When PdAl2Se4 in P-42m is calculated with DFT (PBEsol), the lowest zone-center optical phonon frequency (negative if imaginary) is 57.10 cm⁻¹.